We ran PET-MAD-S 1.6 (machine-learned potential) on monoclinic Rh5Ge in No. 12 and found that its modulus of rigidity (Hill average) is 76.67 GPa, its aggregate Young's modulus Y (VRH) is 205.8 GPa, its VRH Poisson's ratio is 0.343, its aggregate compressional wave velocity V_P is 5.213 km s⁻¹, its transverse wave speed c_T in a polycrystalline solid is 2.551 km s⁻¹ and its Debye temperature (elastic) is 355.7 K.